Computed values

We ran rev-vdW-DF2 on the adsorbed Si(CH3)(OC(CH3)(CHC(CH3)(O))) species on the (0001) facet of Ru and found that its shortest bond from adsorbate Si to surface Ru is 2.36 Å, its shortest bond from adsorbate O to surface Ru is 2.05 Å, its shortest bond from adsorbate C to surface Ru is 2.20 Å, its C-Si bond length within the adsorbate is 1.88 Å, its Si-O bond length within the adsorbate is 1.77 Å and its longest O-C bond length within the adsorbate is 1.47 Å.
When a cyclo[CH(SiH3)CHCHCHCH] adsorbate on CsCl-type RuSi(110), Ru/Si-terminated is calculated with rev-vdW-DF2, the shortest bond from adsorbate Si to surface Ru is 2.44 Å, the shortest bond from adsorbate Si to surface Si is 2.67 Å, the shortest bond from adsorbate H to surface Ru is 1.69 Å, the shortest bond from adsorbate C to surface Ru is 2.27 Å, the longest Si-H bond length within the adsorbate is 1.81 Å and the Si-C bond length within the adsorbate is 1.95 Å.